According to HSE06, the rhombohedral SrZrPI (11-20) surface in R3m, no. 160 (d_slab = 8.1 Å) (remark: doubtful) has an ionization potential (IP) of 2.37 eV. According to r2SCAN, the (110) surface of CaSiN2 in I-42d (7.4 Å film) has an ionization potential (IP) of 4.56 eV. According to r2SCAN, the cubic RhSbS (001) surface in P213, no. 198 (d_slab = 12.0 Å) has an ionization potential (IP) of 5.02 eV. According to r2SCAN, the monoclinic K2CaSn2S4 (100) surface in C2/m, no. 12 (d_slab = 13.0 Å) has an ionization potential (IP) of 4.30 eV. According to HSE12, a (111) film of Cs2ThI6 (about 14 Å thick (on the ordered crystal's own axes), with Cl for the outermost I) has an ionization potential (IP) of 6.43 eV. At the r2SCAN level, the orthorhombic InAlAsSb (110) surface in Pmn21, no. 31 (d_slab = 3.7 Å) shows an ionization potential (IP) of 5.43 eV. According to PBEsol, the monoclinic BiSO3F (010) surface in P21/m, no. 11 (d_slab = 14.2 Å) has an ionization potential (IP) of 6.25 eV. According to r2SCAN+D4, the tetragonal NaBeP (100) surface in P4/nmm, no. 129 (d_slab = 11.2 Å) has an ionization potential (IP) of 3.76 eV.